NaCa2AgBr6 in R3 by r2SCAN meta-GGA => electron effective mass 0.39 m_e
ordered Ti0.5Zr0.5TaSi in I4mm, no. 107 by DFT (PBEsol) => volume 17.0 Å³/atom
ordered CuAlSTe0.5Se0.5 in P1, no. 1 by r2SCAN meta-GGA (remark: without LO-TO splitting) => highest zone-center phonon 420 cm-1
silver mercury zirconium telluride Ag2HgZrTe4 in I-42m, no. 121 by DFT (PBEsol) => shear modulus (Hill average) 6.53 GPa, Young's modulus (Hill average) 18.72 GPa, elastic constant C11 52.93 GPa, elastic constant C12 45.42 GPa, elastic constant C13 41.86 GPa
ordered Mg0.5Zn0.25Cd0.25Se in Cm, no. 8, (010) in-plane biaxial strain of +1% by PET-OMAD-S+D3(BJ) (machine-learned potential) => volume 25.1 Å³/atom
lithium rhodium oxide LiRhO2 in R3m, no. 160 by DFT (PBEsol) => volume 9.8 Å³/atom
MgSiPAs in Cc by rMS-RPBEl => formation energy -0.40 eV/atom
Cr2Ir intermetallic in Cmcm, no. 63, applied [100]–[010] shear of +2.25% by DFT (PBEsol) => density of states within about 0.2 eV of the Fermi level 1.188 states/eV per atom, energy relative to the unstrained cell 2.967 meV/atom, shear stress 3.468 GPa